First-principles data

Task: estimate the DFT (PBEsol) result for a fluorine atom occupying an oxygen lattice site in a sheet of CdH$_2$O$_2$ (1 in 14) (remark: doubtful).
Answer: electron work function 2.09 eV

Task: estimate the SCAN result for AlBN2 (Pmc21).
Answer: hole conductivity effective mass (directional harmonic mean) 0.887 m_0